## (0001) face of α-quartz SiO2 with 9.7 geminal silanols per nm², after 3.5 OH per nm² were substituted by F, 1.44 nm² cell
r2SCAN+rVV10 results
pre-modification mean Bader charge of surface Si that becomes bonded to 1 added F: 3.35 e
mean atoms-in-molecules (AIM) Bader charge after the modification for surface Si having 1 added F in its coordination shell: 3.36 e
mean d(Si–O) of intact back bonds, pre-modification, surface Si receiving 1 added F: 1.620 angstrom
mean bond distance from surface Si carrying 1 added F to its back-bonded O neighbours, intact bonds, after modification: 1.611 angstrom

## Cl-covered Pt(110) at a coverage of 9.2 Cl atoms/nm², starting from the clean surface, 0.87 nm² cell
r2SCAN+rVV10 results
remark: its electronic state is in doubt; r2SCAN+rVV10's magnetism here may be an artefact
pre-modification mean Bader charge of surface Pt that becomes bonded to 1 added Cl: -0.03 e
mean atoms-in-molecules (AIM) Bader charge after the modification for surface Pt having 1 added Cl in its coordination shell: 0.21 e
pre-modification average Pt–Pt back-bond distance (bonds that remain unbroken) at surface Pt sites that bind 1 added Cl: 2.706 angstrom
mean d(Pt–Pt) of intact back bonds, post-modification, surface Pt with 1 added Cl: 2.743 angstrom